Computed values

## tetragonal Cu2MnGaSe4 [I-4], -0.8% (001) biaxial strain
PET-OMat-S (machine-learned potential) results
energy relative to the unstrained cell: 0.469 meV/atom
mean in-plane stress, positive in tension: -0.418 GPa

## Cu6InBi [Pmm2], +2.4% biaxial strain in the (001) plane
PET-OMat-S (machine-learned potential) results
energy relative to the unstrained cell: 5.529 meV/atom
mean in-plane stress, positive in tension: 2.293 GPa

## rock-salt SnSe [Fm-3m], +1.6% (001) biaxial strain
r2SCAN results
energy relative to the unstrained cell: 5.820 meV/atom
mean in-plane stress, positive in tension: 2.097 GPa

## tetragonal Mn6InGaC2 [P4/mmm], -3% (001) biaxial strain
MACE-MPA-0 (machine-learned potential) results
energy relative to the unstrained cell: 23.29 meV/atom
mean in-plane stress, positive in tension: -10.74 GPa

## InGaAs2 [Cm], -0.8% uniaxial strain along [010]
LDA results
energy relative to the unstrained cell: 0.458 meV/atom
uniaxial stress, positive in tension: -0.751 GPa

## tetragonal LiSbSe2 [I41/amd], +1.5% biaxial strain in (100), no Poisson relaxation
PBEsol results
energy relative to the unstrained cell: 3.668 meV/atom
mean in-plane stress, positive in tension: 1.724 GPa

## rutile SnO2 [P42/mnm], +3% biaxial strain in (001), no Poisson relaxation
PBE results
energy relative to the unstrained cell: 20.00 meV/atom
mean in-plane stress, positive in tension: 7.582 GPa

## BeGeS3 [R3m], -2.4% biaxial strain in the (0001) plane
LDA results
energy relative to the unstrained cell: 16.96 meV/atom
mean in-plane stress, positive in tension: -6.476 GPa

## rhombohedral Au5Sb [R32], -1.6% (0001) biaxial strain
PET-OMat-S (machine-learned potential) results
energy relative to the unstrained cell: 2.314 meV/atom
mean in-plane stress, positive in tension: -1.476 GPa

## AlTaSe2Te2, atomically thin sheet, uniaxial ε = +1.5% along the shortest lattice translation
PBE results
remark: doubtful
energy relative to the unstrained cell: 1.471 meV/atom

## tetragonal Ga6InAlN8 [P-42m], -0.5% (001) biaxial strain
PBEsol results
energy relative to the unstrained cell: 0.484 meV/atom
mean in-plane stress, positive in tension: -1.164 GPa

## wurtzite MgTe [P63mc], -1.5% biaxial strain in the (10-10) plane
PET-MAD-S 1.6 (machine-learned potential) results
energy relative to the unstrained cell: 2.493 meV/atom
mean in-plane stress, positive in tension: -0.793 GPa

## rhombohedral ScTe2Sb3Se [R3m], -2% (10-10) biaxial strain
PBE results
energy relative to the unstrained cell: 4.794 meV/atom
mean in-plane stress, positive in tension: -1.303 GPa

## rhombohedral NaLiTaNbO6 [R3], +3.6% (0001) biaxial strain
PBE results
energy relative to the unstrained cell: 16.16 meV/atom
mean in-plane stress, positive in tension: 5.981 GPa

## tetragonal ZrTaCoSi2 [I-4m2], -1% (001) biaxial strain
PET-OMat-S (machine-learned potential) results
energy relative to the unstrained cell: 2.866 meV/atom
mean in-plane stress, positive in tension: -3.034 GPa

## monoclinic ordered NiGe0.125Si0.875 [Pm], ε_[100] = +3%, uniaxial
PBEsol results
remark: doubtful
energy relative to the unstrained cell: 4.849 meV/atom

## rhombohedral ordered Ta0.5Nb0.5C [R-3m], -1.5% biaxial strain in (0001), no Poisson relaxation
PET-OMat-S (machine-learned potential) results
energy relative to the unstrained cell: 11.54 meV/atom
mean in-plane stress, positive in tension: -11.34 GPa

## tetragonal Cu4InAu3Sn4 [P4mm], -0.8% (001) biaxial strain
PBE results
remark: doubtful
energy relative to the unstrained cell: 1.059 meV/atom

## CuPt-ordered In2PAs [R3m], +3% biaxial strain in the (0001) plane
GFN1-xTB (tight binding) results
energy relative to the unstrained cell: 14.81 meV/atom
mean in-plane stress, positive in tension: 2.861 GPa

## Fe2Pt3Pd3 [P4mm], +2.4% biaxial strain in the (001) plane, other dimensions held
EAM (force field) results
energy relative to the unstrained cell: 22.86 meV/atom
mean in-plane stress, positive in tension: 10.36 GPa

## trigonal ordered In0.5Al0.5N [P3m1], +2% (10-10) biaxial strain
PBEsol results
energy relative to the unstrained cell: 9.759 meV/atom
mean in-plane stress, positive in tension: 6.039 GPa

## orthorhombic ordered Mg0.25Zn0.75O [Pmm2], ε_[100] = -1.6%, uniaxial
PBE results
energy relative to the unstrained cell: 1.231 meV/atom
uniaxial stress, positive in tension: -1.932 GPa

## CsAg3O2 [P-3m1], +1.6% biaxial strain in the (0001) plane, other dimensions held
PBE results
energy relative to the unstrained cell: 1.506 meV/atom
mean in-plane stress, positive in tension: 0.578 GPa

## monoclinic In2Al3NP4 [Cm], +2% biaxial strain in (010), no Poisson relaxation
MACE-MPA-0 (machine-learned potential) results
energy relative to the unstrained cell: 10.38 meV/atom
mean in-plane stress, positive in tension: 3.954 GPa

## orthorhombic WMo2Si6 [C222], +3% (010) biaxial strain
PBEsol results
energy relative to the unstrained cell: 36.12 meV/atom
mean in-plane stress, positive in tension: 14.04 GPa

## orthorhombic CdZn2O3 [Imm2], +0.75% (100) biaxial strain
PBE results
energy relative to the unstrained cell: 0.789 meV/atom
mean in-plane stress, positive in tension: 1.348 GPa

## monoclinic SnGeSi [Cm], +1.6% (001) biaxial strain
PBE results
energy relative to the unstrained cell: 4.433 meV/atom
mean in-plane stress, positive in tension: 1.722 GPa

## monoclinic CaCdBr4 [P2/m], under uniaxial strain of +3% in the [001] direction, other dimensions fixed
PBE+D3(BJ) results
energy relative to the unstrained cell: 3.220 meV/atom
uniaxial stress, positive in tension: 1.105 GPa

## WMoO6 [I4/mmm], +0.75% biaxial strain in the (100) plane
PBEsol results
energy relative to the unstrained cell: 1.507 meV/atom
mean in-plane stress, positive in tension: 2.754 GPa

## layered perovskite Sr2MoO4 [I4/mmm], -1.6% (100) biaxial strain
SevenNet-l3i5 (machine-learned potential) results
energy relative to the unstrained cell: 5.028 meV/atom
mean in-plane stress, positive in tension: -3.025 GPa

## wurtzite BN, +3% (0001) biaxial strain
non-SCC DFTB (tight binding) results
energy relative to the unstrained cell: 23.93 meV/atom
mean in-plane stress, positive in tension: 18.49 GPa

## monoclinic TiSiO4 [P2], +3.6% biaxial strain in (001), no Poisson relaxation
PBE results
energy relative to the unstrained cell: 18.43 meV/atom
mean in-plane stress, positive in tension: 5.972 GPa